DFT results

Pt₅Ge (space group P3̄m1, no. 164), (011̄1) facet by r²SCAN+rVV10 -> specific surface energy 1.73 J/m2
Ag₂CdGeSe₄ (space group Pc, no. 7) by r²SCAN+rVV10 -> calculated band gap 0.68 eV
RbNbSe₂ (space group Pnma, no. 62) by DD-r²SCANH with spin-orbit coupling -> lowest direct band-to-band transition energy minus band gap in DD-r2SCANH 0.01 eV
Ba₂PbTiO₆ (space group Fm3̄m, no. 225), (311) facet by DFT (r2SCAN) -> specific surface energy 0.99 J/m2
BaSrSi₂N₄ (space group Pbcm, no. 57) by r²SCAN+rVV10 -> volume 14.3 Å³ per atom
Co₃Al (space group Pm3̄m, no. 221) by DFT (r2SCAN) -> maximum atomic magnetic moment μ_max 1.61 Bohr magnetons, μ0M 1.16 T, absolute DOS spin polarization at EF 29 %, energy advantage of parallel spin alignment over the best alternative arrangement 90 meV per magnetic atom
NaTa14Nb4S4 (space group P4/mmm) by DFT (r2SCAN) -> Wulff-averaged surface energy 0.74 J/m2, fractional area of the dominant set of symmetry-equivalent faces on the Wulff polyhedron 74 %, flatness of the minimum-surface-energy crystal shape 5.47, particle elongation (Gibbs–Wulff construction) 1, sphericity (Wulff construction) 0.59, ΔEf (5 nm particle) -0.257 eV/atom
Rb₂AcF₅ (space group Cmcm, no. 63) by hybrid DFT (HSE06) -> calculated smallest valence-to-conduction band separation at the same k-point 7.81 eV, bandgap calculated with spin–orbit coupling (SOC) 7.60 eV
Sc₁₁Ni₈Bi₁₁ (space group C2, no. 5), (001) facet by DFT (r2SCAN) (remark: on (001), C next to Ni, H to Ni and Sc) -> final-state energy for CH₄ dissociation onto adjacent sites (r2SCAN) 0.01 eV
La₃Bi₅O₁₂ (space group I4̄3m, no. 217), (211) facet by DFT (r2SCAN) (remark: may be polar) -> specific surface energy 0.78 J/m2
Gd₇Ti₅O₂₀ (space group Pm, no. 6) by hybrid DFT (HSE06) -> calculated smallest valence-to-conduction band separation at the same k-point 2.43 eV, bandgap calculated with spin–orbit coupling (SOC) 2.42 eV
Zr₃C₂Sb (space group P6₃/mmc, no. 194) by DFT (r2SCAN) -> shear modulus G 85 GPa, modulus of elasticity 217 GPa
Cs₃Ga₃C₁₆ (space group P6/mmm, no. 191) by r²SCAN+rVV10 -> net magnetic moment μ 0.00 μB/atom
ZnBe₃Te₄ (space group P4̄3m, no. 215), (110) facet by DFT (r2SCAN) -> specific surface energy 0.39 J/m2
Na₁₆Hg₃Te₈ (space group R3̄m, no. 166) by DFT (r2SCAN) -> formation energy per atom -0.97 eV/atom
Ti₂VW (space group Fm3̄m, no. 225), (111) facet by r²SCAN+rVV10 -> specific surface energy 2.67 J/m2
AlF3 (space group P21/m) by hybrid DFT (HSE06) -> calculated smallest valence-to-conduction band separation at the same k-point 10.20 eV; vs experiment: AlF3 (R-3c): band gap 11.0 eV (approximate value)
Ni₄CdGa₃Pb (space group P4/nmm, no. 129) by DFT (PBEsol) -> calculated band gap 0.00 eV
Ti7C4Bi3 (space group Immm), (001) surface by DFT (PBEsol) -> specific surface energy 0.47 J/m2
Y₇Cu₁₆Sc₈GaTe₃₂ (space group Cm, no. 8) by HSEsol -> formation energy per atom -0.97 eV/atom
ZnInPS (space group R3m, no. 160) by r²SCAN+rVV10 -> K0 72 GPa
HgIn₁₆Ge₇S₃₂ (space group C2/m, no. 12) by r²SCANh -> volume 22.7 Å³ per atom
Zn₂Ni₁₁O₁₃ (space group Immm, no. 71) by hybrid DFT (HSE06) -> formation energy per atom -1.47 eV/atom
Pr2PdSn6 (space group Cmmm), (100) surface by DFT (r2SCAN) -> specific surface energy 0.84 J/m2
LuBi₂InS₆ (space group Pmn2₁, no. 31) by r²SCAN+rVV10 -> calculated density 6.16 g/cc, formation energy ΔEcp relative to the most competing phases 19 meV/atom, cohesive energy Ec 4.07 eV/atom
Li2Sr4MgZn3Ga2N8 (space group P1), (102) surface, slab: large by the study of adsorption in HSE06+D4 (starting from r²SCAN's structures) (remark: on one of two sides that nearly tie; at this coverage) -> ΔE_H* (HSE06+D4) -0.29 eV
CoCu₁₂ (space group Im3̄, no. 204), (110) facet by DFT (PBEsol) -> vacuum work function 4.30 eV
HgGaS₂Cl (space group Pmn2₁, no. 31) by r²SCAN+rVV10 -> calculated density 5.02 g/cc, cohesive energy Ec 2.96 eV/atom
CrNb10VAsTe15 (space group Pm) by DFT (r2SCAN) -> calculated density 6.90 g/cc, formation energy ΔEcp relative to the most competing phases 38 meV/atom, cohesive energy Ec 4.44 eV/atom, DOS at EF 0.34 per eV per atom
SiSeS (space group P2₁/c, no. 14) by vdW-DF3-opt2 -> volume 24.5 Å³ per atom
MoSiO₂(PO₄) (space group P2₁/c, no. 14) by r²SCAN+U+rVV10 -> calculated density 3.89 g/cc, formation energy ΔEcp relative to the most competing phases 56 meV/atom
MgHfN2 (space group I41/amd), interstitial H by DFT (r2SCAN) (remark: may include the filling of a band) -> binding energy of a single interstitial H atom -1.65 eV